K2H6PbO6 (space group R-3) was studied in r2SCAN (remark: without LO-TO splitting), where its ω_max(Γ) equals 3464 cm⁻¹.
Within SCAN, Li5PS (space group P4/mmm, #123) (remark: doubtful: the cell isn't fully relaxed) is found to have a volume of 13.9 Å3/atom.
Within r2SCAN, Al2AsIn3Sb4 (space group R3m, #160) (on the lattice of In3Ga2AsSb4) is found to have a lowest zone-center optical phonon frequency (negative if imaginary) of 29.33 cm⁻¹.
Within HSE06, CuH2K (space group I-42d, #122) (remark: without LO-TO splitting) is found to have an ω_max(Γ) of 1641 cm⁻¹.
Within PET-OMAD-S (machine-learned potential), BiTeS (space group C2/m) is found to have a volume of 29.9 Å3/atom.
Within mBEEF, As2SiSr (space group I-42d, #122) is found to have an enthalpy of formation of -0.72 eV per atom.
Within PBEsol, YLuPBiO8 (space group I-4m2) is found to have a volume of 13.5 Å3/atom.
Within r2SCAN, AuCuTaZn (space group F-43m, #216) is found to have a volume of 15.3 Å3/atom.
AuIrSe2 (space group R-3m, #166) (on the lattice of AuIrS2) was studied in HSE06, where its calculated direct band gap equals 2.429 eV.
K2BaPtO4 (space group I-4m2) was studied in HSE06 (remark: doubtful), where its calculated band gap Eg equals 0.46 eV.
Within HSE06, AlC2Ta2Ti (space group P63/mmc, #194) is found to have a density of states N(E) averaged over approximately EF ± 0.4 eV of 0.230 states/eV per atom.
Within r2SCAN+D3(BJ), C2H3AgClN (space group P21/m, #11) (at 4.5 GPa) (remark: without LO-TO splitting) is found to have an ω_max(Γ) of 3141 cm⁻¹.
NaPZn (space group P-6m2, #187) was studied in PBEsol, where its hole eff. mass (directional harmonic avg.) equals 0.257 m_0, its GH equals 22.99 GPa, its modulus of elasticity (Hill average) equals 59.09 GPa, its single-crystal elastic constant C11 equals 151.3 GPa and its single-crystal elastic constant C12 equals 54.01 GPa.
Within HSE06, Cu3Si (space group P4/mmm) is found to have a volume of 12.0 Å3/atom.
Within PBEsol, Sc2RuNi (space group P4/mmm) is found to have a single-crystal elastic constant C33 of 229.8 GPa, a single-crystal elastic constant C44 of 53.97 GPa, a ν (Hill average) of 0.297, a longitudinal acoustic velocity (polycrystalline average) of 5.756 km s⁻¹, a polycrystalline transverse sound velocity of 3.091 km s⁻¹ and a Debye temperature from elastic wave velocities of 411.6 K.
CsLi2RbSe2 (space group P4mm, #99) was studied in evGW0@PBEsol, where its calculated direct band gap equals 3.978 eV.
Within r2SCAN, Hf3ZrH8 (space group I4/mmm) is found to have a mass density of 10.09 g/cc, an average nearest-neighbor distance ⟨dNN⟩ of 2.037 Å, an a of 4.913 Å, a unit-cell parameter c of 8.652 Å, a mean bond length at the Zr site for 8-fold coordination of 2.073 Å and a mean bond length at the Hf site for 8-fold coordination of 2.037 Å.
PbSWO6 (space group P3) (on the lattice of BaSWO6) was studied in PBEsol (remark: without LO-TO splitting), where its ω_max(Γ) equals 963 cm⁻¹.
CuIn2O4 (space group P4/ncc, #130) (on the lattice of Bi2CuO4) was studied in PBEsol, where its density of states N(E) averaged over approximately EF ± 0.4 eV equals 0.172 states/eV per atom, its spin polarization near the Fermi level equals 72.69 % and its highest spin magnetic moment among all atomic sites equals 0.541 μ_B.
Al3CoNi2Zr3 (space group P-62m, #189) was studied in PBEsol, where its lowest zone-center optical phonon frequency (negative if imaginary) equals 136.8 cm⁻¹.
zinc-blende ZnS (space group F-43m, #216) (+2% uniaxial strain along [001]) was studied in PBEsol+U+D3(BJ)-ATM, where its static relative permittivity equals 8.5. In experiments on unstrained ZnS (β, F-43m), the static permittivity is 8.6 (300 K).
TaV2MoSe6 (space group R3) (at 5 GPa) was studied in PBEsol, where its volume equals 18.0 Å3/atom.
Mg5S4Se (space group I4/mmm, #139) was studied in PET-OMAD-S (machine-learned potential), where its single-crystal elastic constant C44 equals 48.98 GPa, its ν (Hill average) equals 0.216, its longitudinal acoustic velocity (polycrystalline average) equals 6.707 km s⁻¹, its polycrystalline transverse sound velocity equals 4.038 km s⁻¹ and its Debye temperature from elastic wave velocities equals 507.5 K.
Within MACE-MPA-0 (machine-learned potential), In2MgSe6Zn2 (space group P1, #1) (+1% biaxial strain in the (100) plane) (remark: without LO-TO splitting) is found to have an ω_max(Γ) of 276 cm⁻¹.